First-principles data

compound & symmetry & system & theory & remark & result \\
\hline
titanium disilicide (TiSi2) & P6222, no. 180 & C40-type, sheared along [01-10] on the (0001) plane, remaining stresses relaxed to zero & r2SCAN & - & minimum optical phonon frequency at Γ (23.5% shear strain, imaginary shown as negative) 1.25 THz \\
Si2N2O & Cmc21 & sinoite structure, axes c < b < a, in tension along [100], other stresses relaxed & r2SCAN & past the first instability in r2SCAN & lowest normal-mode frequency of a small supercell at tensile strain ε = 30% (centre-of-mass translations omitted, negative for an unstable mode) -7.16 THz \\
GaN & F-43m & in tension along [100], other stresses relaxed & r2SCAN & past the first instability in r2SCAN & lowest normal-mode frequency of a small supercell at tensile strain ε = 35% (centre-of-mass translations omitted, negative for an unstable mode) -5.91 THz; lowest normal-mode frequency of a small supercell at tensile strain ε = 37.5% (centre-of-mass translations omitted, negative for an unstable mode) -8.72 THz \\